First-principles data

Formula; Symmetry; Theory; Result
GdSbO4; P2/c; PBEsol+U; largest atomic spin magnetic moment 6.848 μ_B
Cu3Al5; C2/m, monoclinic; r2SCAN; density of states within about 0.2 eV of the Fermi energy 0.309 states/eV per atom